Computed values

## MnFeNi6 (P4/mmm)
r2SCAN results
μ0M: 1.44 T
spin polarization of the density of states at the Fermi level: -31 %

## monoclinic GaFe3Mn (P21/m)
r2SCAN results
μ0M: 2.05 T
spin polarization of the density of states at the Fermi level: -28 %

## triclinic HfNaCl14 (P1)
r2SCAN+rVV10 results
μ0M: 0.025 T

## triclinic KMnP2O8 (P-1)
r2SCAN+U results
μ0M: 0.16 T

## monoclinic C6H12Cl2CuN4O4 (P21/c)
r2SCAN+rVV10 results
μ0M: 0.041 T

## orthorhombic GaSc4SbN (Cmcm)
r2SCAN results
μ0M: 0.068 T
spin polarization of the density of states at the Fermi level: 37 %

## 6H-perovskite Ir2LaBa3O9
r2SCAN results
μ0M: 0.049 T
spin polarization of the density of states at the Fermi level: -69 %

## orthorhombic MgLa12Ge5 (Immm)
r2SCAN results
μ0M: 0.031 T
spin polarization of the density of states at the Fermi level: 4 %

## monoclinic NiSb2F8·6H2O (P21/c)
r2SCAN+U+rVV10 results
μ0M: 0.082 T

## monoclinic Mn5CaI12 (C2/m)
r2SCAN+U+rVV10 results
μ0M: 0.093 T

## rhombohedral Co9Hf2La (R-3m)
r2SCAN results
μ0M: 0.81 T
spin polarization of the density of states at the Fermi level: -45 %

## tetragonal Pt9Mn2Mo (P4/mmm)
r2SCAN results
μ0M: 0.68 T
spin polarization of the density of states at the Fermi level: 16 %

## Mn2O(PO4) (Pnma)
r2SCAN+U results
μ0M: 1.11 T

## monoclinic NpBa2Rb2O6 (C2/m)
r2SCAN+U results
μ0M: 0.048 T

## rhombohedral Ni3Mn (R-3m)
r2SCAN results
μ0M: 1.44 T
spin polarization of the density of states at the Fermi level: -58 %
measured: Ni3Mn (Cu3Au type, ordered, Pm-3m): saturation magnetisation = 1.11 T (annealed near 400 C, low temperature, approximate)

## rhombohedral MnRaF6 (R-3m)
r2SCAN+U results
μ0M: 0.30 T

## orthorhombic PdCo2P (Cmcm)
r2SCAN results
μ0M: 0.55 T
spin polarization of the density of states at the Fermi level: -28 %

## Sc3Zn3Al2 (Cmcm)
r2SCAN results
μ0M: 0.046 T
spin polarization of the density of states at the Fermi level: 24 %

## monoclinic Co3CaP2 (C2/m)
r2SCAN results
μ0M: 0.34 T
spin polarization of the density of states at the Fermi level: 23 %

## rhombohedral NpEuO4 (R-3m)
r2SCAN+U results
μ0M: 1.19 T
spin polarization of the density of states at the Fermi level: 100 %

## tetragonal Bi3InBa2Li4 (P-4m2)
r2SCAN+rVV10 results
μ0M: 0.032 T
spin polarization of the density of states at the Fermi level: 16 %

## monoclinic RhScCa2O6 (P21/c)
r2SCAN results
μ0M: 0.20 T
spin polarization of the density of states at the Fermi level: -100 %

## tetragonal InPd14Cr (P4/mmm)
r2SCAN results
μ0M: 0.12 T
spin polarization of the density of states at the Fermi level: 35 %

## orthorhombic CrMgN2 (Pna21)
r2SCAN results
μ0M: 0.50 T
spin polarization of the density of states at the Fermi level: 100 %